With r²SCAN ΔSCF, we obtain for an O atom (of a hydroxyl; neighbours Zn at 1.99 Å (which has 4 O), Zn at 2.07 Å (4 O), In at 2.17 Å (5 O); H at 1.022 Å; 1.02 Å from the defect) at interstitial H (charge +1; as a hydroxyl; nearest metals Zn at 2.4 Å, Zn at 2.5 Å, Zn at 2.5 Å, Zn at 2.6 Å and In at 2.7 Å) in amorphous In-Zn mixed oxide with a molar In-to-Zn ratio of 1:5 (remark: a learned potential made the glass; without the cell's charged background, about 0.2 eV higher per unit of positive charge) a XPS chemical shift ΔEb of the O 1s level relative to its mean in the defect-free film of 1.29 eV.

Calculations on an O atom (bonded to 1 Si at 1.69 Å and 2 Hf at 2.14 to 2.19 Å; 2.7 Å from the defect's centre; 0.1 Å into the monoclinic HfO2 from the interface) at an O vacancy with added N (charge -1; 0.3 Å into the monoclinic HfO2 from the interface) in a stack of layer of (001)-oriented m-HfO2 with an amorphous SiO2 underlayer with PBEsol ΔSCF on HSE06 geometries (remark: atoms' shifts narrowly missed their lab check; one small model of the interface) yield an O 1s CLS vs. the same atom with the defect absent of -0.60 eV, an initial-state component of the O 1s CLS vs. the same atom in the defect-free cell of -0.49 eV and a contribution of final-state screening to the oxygen 1s XPS shift compared with the same atom without the defect of -0.11 eV.

With HSE06 ΔSCF on r²SCAN geometries, we obtain for an O atom (of a hydroxyl; neighbours Zn at 2.07 Å (which has 5 O), In at 2.25 Å (4 O), In at 2.27 Å (6 O); H at 0.984 Å; 0.98 Å from the defect) at an O vacancy holding two H (charge +2; as one H on metal and a hydroxyl; the missing O was bonded to 2 In and 2 Zn; nearest metals In at 1.9 Å, Zn at 2.1 Å, Zn at 2.2 Å, Ga at 3.1 Å and In at 3.2 Å) in amorphous In-Ga-Zn oxide (In:Ga:Zn = 1:1:4) (remark: a learned potential made the glass; without the cell's charged background, about 0.2 eV higher per unit of positive charge) a XPS chemical shift ΔEb of the O 1s level relative to its mean in the defect-free film of 0.86 eV.

With PBEsol ΔSCF on HSE06 geometries, we obtain for an O atom (bonded to 1 Si at 1.64 Å, 1 Zr at 2.18 Å and 1 Hf at 2.35 Å; 3.9 Å from the defect's centre; 0.3 Å into the orthorhombic Hf0.5Zr0.5O2 from the interface) at an O vacancy with added 2 H (charge -2; 0.1 Å into the amorphous SiO2 from the interface) in a stack of orthorhombic Hf0.5Zr0.5O2(100) on amorphous SiO2 (remark: atoms' shifts narrowly missed their lab check; one small model of the interface; the alloy is an ordered stand-in) an O 1s CLS vs. the same atom with the defect absent of -0.38 eV, an initial-state component of the O 1s CLS vs. the same atom in the defect-free cell of -0.38 eV and a contribution of final-state screening to the oxygen 1s XPS shift compared with the same atom without the defect of 0.00 eV.

Calculations on a F–Al defect pair (F_O–Al_Mg) in magnesia (MgO) [Fm-3m] (charge 0, atom: O with 1 Al at 1.92 Å and 5 Mg at 2.14 to 2.24 Å, 1.9 Å from the defect) with r²SCAN ΔSCF (remark: such values missed their lab check) yield an O 1s core-electron binding energy shift (ΔCEBE) relative to the pristine lattice of 0.45 eV, an initial-state O 1s binding-energy shift with respect to the pristine crystal of 0.62 eV and a final-state contribution to the O 1s core-level shift relative to the perfect crystal of -0.17 eV.

Calculations on an O atom (bonded to 3 Al at 1.77 to 1.83 Å; 3.6 Å from the defect's centre; 1.0 Å into the amorphous Al2O3 from the interface) at interstitial H (charge -1; 1.1 Å into the amorphous Al2O3 from the interface) in a stack of amorphous Al2O3 on β-Ga2O3(-201) with HSE06 ΔSCF (remark: atoms' shifts narrowly missed their lab check; one small model of the interface; the glass has partly ordered; includes this model's interface dipole) yield a shift in O 1s binding energy relative to the average O 1s line in pristine β-Ga2O3 of -0.61 eV.

With HSE06 ΔSCF on r²SCAN geometries, we obtain for Ga-site Ni (Ni_Ga) in β-gallia (charge +1, on the Ga site with 6 O at 1.94 to 2.07 Å, atom: O with 2 Ga at 1.88 to 1.99 Å and 1 Ni at 1.89 Å, 1.9 Å from the defect) (remark: such values missed their lab check) an O 1s core-level shift relative to the same site in the perfect crystal of 0.53 eV and an O 1s core-level shift with respect to the site-averaged pristine bulk value of 0.30 eV.

With LAK ΔSCF on r²SCAN geometries, we obtain for an O atom (neighbours Ga at 1.85 Å (which has 4 O), Ga at 1.89 Å (4 O), Ga at 1.98 Å (5 O), In at 2.49 Å (6 O); 2.43 Å from the defect) at an O vacancy (charge +2; the missing O was bonded to 1 In, 2 Ga and 1 Zn; nearest metals In at 2.0 Å, Ga at 2.3 Å, Zn at 2.4 Å, Ga at 2.4 Å and In at 2.7 Å) in amorphous In-Ga-Zn oxide (In:Ga:Zn = 1:3:2) (remark: not checked against measurements; a learned potential made the glass; includes a lasting rearrangement of the glass; without the cell's charged background, about 0.2 eV higher per unit of positive charge) a XPS chemical shift ΔEb of the O 1s level relative to its mean in the defect-free film of 0.84 eV.

Calculations on an O atom (bonded to H and C, and to Al of the surface; donating an H bond to O) of intact adsorbed EtOH on pristine α-Al2O3(1-102) (coverage 0.82 per nm²) with PBEsol ΔSCF on r²SCAN+rVV10 geometries (remark: not checked against measurements) yield a ΔEB O 1s relative to gas-phase EtOH O bonded to H and C of -0.18 eV.

Calculations on an O atom (bonded to 2 Ga at 1.85 to 1.89 Å and 1 Zn at 2.05 Å; 4.7 Å from the defect's centre; 1.0 Å into the amorphous InGa3Zn2O8 from the interface) at N on O's site with added H (charge 0; 1.0 Å into the amorphous InGa3Zn2O8 from the interface) in a stack of amorphous Al2O3 on amorphous InGa3Zn2O8 with HSE06 ΔSCF (remark: atoms' shifts narrowly missed their lab check; one small model of the interface) yield an O 1s CLS vs. the same atom with the defect absent of 0.01 eV.

With RPBE ΔSCF on r²SCAN+rVV10 geometries, we obtain for an O atom (bonded to 3 Pt of the surface) of reacted N2O (split into N2 (on Pt) and O (on Pt)) on Pt(111) (clean surface) (coverage 0.94 per nm²) (remark: not checked against measurements; other products may be lower) a ΔBE(O 1s) vs. O bonded to N in N2O(g) (adsorbate-free surface work function Φ added) of -6.03 eV.

With r²SCAN ΔSCF on HSE06 geometries, we obtain for an O atom (bonded to 3 Al at 1.77 to 2.09 Å; 0.4 Å into the amorphous Al2O3 from the interface) in a stack of all-amorphous Al2O3-on-In3GaZn2O8 stack (remark: atoms' shifts narrowly missed their lab check; one small model of the interface) an oxygen 1s binding energy minus its average over the interior of the amorphous Al2O3 layer of -0.02 eV.

With PBEsol ΔSCF on r²SCAN geometries, we obtain for a H–B defect pair (H_i–B_Be) in wurtzite beryllia (charge -2, atom: O with 3 Be at 1.57 to 1.67 Å and 1 B at 1.59 Å, 1.6 Å from the defect) (remark: such values missed their lab check) an O 1s core-electron binding energy shift (ΔCEBE) relative to the pristine lattice of -1.15 eV.

With LAK ΔSCF on r²SCAN geometries, we obtain for an O atom (neighbours Zn at 1.93 Å (which has 4 O), Zn at 1.97 Å (4 O), Zn at 1.98 Å (3 O), Zn at 2.01 Å (3 O); 1.94 Å from the defect) at an O vacancy with one H 4.2 Å away (charge -1; as H on metal; the missing O was bonded to 1 Ga and 3 Zn; the metals nearest to the vacant site are Zn at 1.4 Å, Zn at 1.4 Å, Zn at 1.6 Å, Zn at 3.4 Å and Zn at 3.4 Å) in amorphous In-Ga-Zn oxide (In:Ga:Zn = 1:3:6) (remark: not checked against measurements; a learned potential made the glass; metals trap two of the electrons, and in HSE06 such forms are almost never as stable as charge +1; without the cell's charged background, about 0.2 eV higher per unit of positive charge) a XPS chemical shift ΔEb of the O 1s level relative to its mean in the defect-free film of -1.14 eV.

With PBEsol ΔSCF on HSE06+D3(BJ) geometries, we obtain for an O atom (bonded to 3 Hf at 2.07 to 2.19 Å; 4.1 Å from the defect's centre; 3.0 Å into the amorphous HfO2 from the interface) at an O vacancy (charge +2; 1.5 Å into the amorphous HfO2 from the interface) in a stack of amorphous HfO2 on single-layer WSe2 (remark: atoms' shifts narrowly missed their lab check; one small model of the interface; includes a wider rearrangement of the stack) an EB − ⟨EB⟩ for O 1s (average taken inside the amorphous HfO2 without the defect) of 0.15 eV, an initial-state component of the O 1s binding-energy shift, referenced to the average peak position inside the pristine a-HfO2 of 0.20 eV and a final-state contribution to the O 1s core-level shift relative to the mean line inside defect-free amorphous HfO2 of -0.05 eV.

With LAK ΔSCF on r²SCAN geometries, we obtain for the O atom (of those within 4 Å) whose 1s level changes most at an O vacancy holding two H (charge 0) in amorphous InGaZnO4 of low density (4.75 g/cm³) (remark: not checked against measurements; a learned potential made the glass; some sites include a lasting rearrangement of the glass) an average O 1s chemical shift from the mean oxygen binding energy in the defect-free film (10 sites) of -0.11 eV, an O 1s chemical shift with respect to the average O 1s binding energy in the defect-free film, lowest of 10 sites of -0.86 eV, an O 1s binding energy minus its mean over O atoms in the defect-free film, highest of 10 sites of 0.60 eV and a 1-standard-deviation spread of the O 1s XPS chemical shift over 10 sites of 0.42 eV.